We ran PET-MAD-S 1.6 (machine-learned potential) on tetragonal SeSi₂TeTi₂ [P4mm] (remark: doubtful: it relaxed to a cell whose proportions differ from the given one's by over 8%) and found that its minimum optical phonon frequency ω_min at the Γ point (imaginary modes negative) is 86.75 1/cm.

When orthorhombic ordered CaSe₀.₂₅Te₀.₇₅ [Cmmm] (-3% uniaxial strain parallel to [010]) is calculated with PBEsol, the minimum optical phonon frequency ω_min at the Γ point (imaginary modes negative) is 56.54 1/cm.

When trigonal As₄Au₂Ba₃Cd₂ [P3̄m1] is calculated with HSE06, the minimum optical phonon frequency ω_min at the Γ point (imaginary modes negative) is 33.55 1/cm.

We ran PBEsol on rhombohedral GeHfO₃ [R3m] and found that its minimum optical phonon frequency ω_min at the Γ point (imaginary modes negative) is 160.9 1/cm, its average electronic part of the relative permittivity is 4.926, its mean phonon thermal conductivity κ_ph at a temperature of 300 K is 8.288 W/(m K), its κ_L perpendicular to c at 300 K is 9.314 W/(m K), its κ_L along the c axis at 300 K is 6.238 W/(m K) and its average lattice thermal conductivity of the isotopically pure crystal at 300 K is 8.366 W/(m K).